DFT results

Task: estimate the PBE+D3 result for CuAu-ordered In0.5Ga0.5Sb (P-4m2).
Answer: mean atomic volume 32.7 Å³ per atom

Task: estimate the SevenNet-0+D3(BJ) (machine-learned potential) result for monoclinic Cu2ScAlO4 (C2/m).
Answer: mean atomic volume 11.4 Å³ per atom